Computed values

- free-standing (001) slab of tetragonal (P42/nmc) HfO2 with 6 cation layers, 4 adsorbed H2O per face per 25 Å² surface unit cell, indices based on a 3.6 × 3.6 × 5.2 Å unit cell: r2SCAN+rVV10 (remark: not checked against measurements; it may have no barrier to the lower form; only metastable) interlayer separation Δz between cation planes 1 and 2 (plane 1 at the surface, two-face average) 2.572 angstrom, interlayer separation Δz between cation planes 2 and 3 (plane 1 at the surface, two-face average) 2.577 angstrom, interlayer separation Δz between cation planes 3 and 4 (plane 1 at the surface, two-face average) 2.577 angstrom
- cubic-derived (Fm-3m) ZrO2 (100) film with 6 layers of metal ions and vacuum on both sides, 2 H2O adsorbed on each surface per 26 Å² cell: r2SCAN+rVV10 (remark: not checked against measurements; the film left that phase as it relaxed, and what it became depends on the search; sensitive to the arrangement of H) cation layer 1–2 spacing (numbering from the higher-E_vac side) 2.550 angstrom, cation layer 2–3 spacing (numbering from the higher-E_vac side) 2.547 angstrom, cation layer 3–4 spacing (numbering from the higher-E_vac side) 2.556 angstrom, cation layer 4–5 spacing (numbering from the higher-E_vac side) 2.547 angstrom, cation layer 5–6 spacing (numbering from the higher-E_vac side) 2.550 angstrom
- substrate-free (0001) slab of 6 cation planes cut from hexagonal La2O3 (space group P-3m1), surface cell repeated 2 by 2, nothing adsorbed, indexed using cell edges of 3.9, 3.9 and 6.1 Å: r2SCAN+rVV10 (remark: not checked against measurements) interlayer separation Δz between cation planes 1 and 2 (plane 1 at the surface, two-face average) 2.987 angstrom, interlayer separation Δz between cation planes 2 and 3 (plane 1 at the surface, two-face average) 3.099 angstrom, interlayer separation Δz between cation planes 3 and 4 (plane 1 at the surface, two-face average) 2.984 angstrom